Computed values

r²SCAN run on amorphous Co80Zr13W7 (remark: a learned potential made the glass) finished: density = 9.452 g/cm³, mean coordination = 12.5, mean bond length = 2.626 Å, formation energy = 0.0499 eV/atom
r2SCAN+rVV10 run on a-Sn0.49Si0.28In0.23O1.89 (remark: a learned potential made the glass) finished: density = 5.431 g/cm³, Young's modulus = 98.0 GPa, mean coordination of the cations = 5.23, mean bond length = 1.996 Å, formation energy = -2.07 eV/atom
r2SCAN+rVV10 run on a-Si0.38Ge0.34Al0.28O1.86 (remark: a learned potential made the glass) finished: density = 2.907 g/cm³, Young's modulus = 66.7 GPa, mean coordination of the cations = 4.10, mean bond length = 1.709 Å, formation energy = -2.55 eV/atom
r2SCAN+rVV10 run on a-Zr0.39La0.22Si0.2Y0.19O1.8 (remark: a learned potential made the glass) finished: density = 5.139 g/cm³, Young's modulus = 106 GPa, mean coordination of the cations = 6.19, mean bond length = 2.211 Å, formation energy = -3.61 eV/atom